| Compound | Symmetry | System | Functional | Remark | Result |
|---|---|---|---|---|---|
| Cl8 Cu1 Pd1 Sr2 | Fmmm | - | LDA+U | not the ground state | magnetization M 0.1 μB per atom |
| SrPdNiZn | R3m | - | DFT-r2SCAN | - | formation energy per atom -0.3 eV atom⁻¹ |
| SnZnSe2 | P63mc | - | DFT-r2SCAN | - | hole effective mass (harmonic mean over directions) 0.460 m₀ |
| Br2 Cl2 Cs1 Li2 Rb1 | Amm2 | - | DFT-PBEsol | - | average volume per atom 30 Å^3/atom |
| C3 Nb1 V1 W1 | Amm2 | - | DFT-PBEsol | without LO-TO splitting | maximum zone-center phonon frequency (no LO-TO splitting) 618 cm-1 |
| Nb1 O1 Sc3 | Pm-3m | - | WC | - | electronic DOS in a window of about ±0.4 eV centered on the Fermi energy 1.099 states/eV per atom |
| Cd1 Mg1 S4 Zn2 | I-42m | - | DFT (LDA) | - | calculated bandgap 1.9 eV |
| Ba1 Ga2 Se2 Te2 | Cccm | - | DFT-PBEsol | - | K0 27 GPa |
| As1 O4 Sc1 | I4_1/a | - | optB88-vdW | doubtful | hole effective mass (harmonic mean over directions) 1.614 m₀ |
| Al1 Cu1 Hf2 O6 | R3 | pressure: 8 GPa | DFT-PBEsol | - | average volume per atom 10 Å^3/atom |
| Ir1 Pt1 Si2 | Pmc2_1 | - | DFT-HSE06 | - | calculated bandgap 0.0 eV |
| Mg2 Pb1 S2 Se2 Sn1 | Cm | uniaxial strain ∥ [001]: -1% | DFT-r2SCAN | - | largest Pb–ligand distance in the first coordination shell 3.261 Å; mean transverse strain ε_trans 0.288 % |
| Sb2 Sc3 Se1 | P-3m1 | - | PET-OMat-S (machine-learned potential) | - | K0 68 GPa |
| Ag1 Au1 Mg1 Zr1 | F-43m | - | DFT (LDA) | - | formation energy per atom -0.5 eV atom⁻¹ |
| zinc-blende MgSe | F-43m | - | DFT-r2SCAN | - | average volume per atom 26 Å^3/atom |
| Cu1 Hf1 Pd1 Ti1 | P4mm | - | HISS | - | electronic DOS in a window of about ±0.2 eV centered on the Fermi energy 0.466 states/eV per atom; average electron speed at the Fermi level 4.312 10⁵ m/s |